| Compound | Symmetry | Method | Computed band gap [eV] |
|---|---|---|---|
| monoclinic PtPdV6Si3Ge | Pm, No. 6 | HISS | 0.00 |